Calculated properties

* H-capped Si(110) with H bonded 1:1 to the top-layer Si atoms, surface Si atom (bonded to 3 Si, and to O of the adsorbate; level with the adsorbate-free surface's top heavy atom) beside reacted acetic acid (turned into C2H5O2 (with H from the slab, on Si)), adsorbate coverage of 0.80 per nm²: r2SCAN ΔSCF on r2SCAN+rVV10 geometries (remark: other products may be lower) Si 2p3/2 binding energy (referenced to the vacuum level of the adsorbate-free surface, calibrated to one measured line) 104.69 eV, ΔBE(Si 2p3/2) vs. the substrate peak 0.80 eV, Si 2p3/2 initial-state shift vs. the substrate line 0.39 eV, final-state contribution to the Si 2p3/2 core-level shift relative to the substrate peak 0.41 eV
* low-cristobalite SiO<sub>2</sub>(101) with surface chlorine at an areal density of 4.9 nm⁻², surface Si atom (bonded to 3 O, and to O of the adsorbate; 2.4 Å below the adsorbate-free surface's top heavy atom) beside reacted atomic O (turned into ClO (with Cl from the slab, on Si)), adsorbate coverage of 0.61 per nm²: HSE06 ΔSCF on r2SCAN+rVV10 geometries (remark: its lab check passed, but had no case like this; other products may be lower) Si 2p3/2 binding energy (referenced to the vacuum level of the adsorbate-free surface, calibrated to one measured line) 109.12 eV, ΔBE(Si 2p3/2) vs. the substrate peak 0.05 eV